| compound | case | theory | remark | quadrupole coupling C_Q of ¹⁷O [MHz] |
|---|---|---|---|---|
| amorphous InGaZnO4 of low density (4.75 g/cm³) | O atom (bonded to 1 In and 2 Zn at 1.92 to 2.04 Å), defect-free, quenched sample 1 | r2SCAN with semicore states | such values missed their lab check; a learned potential made the glass | -3.74 |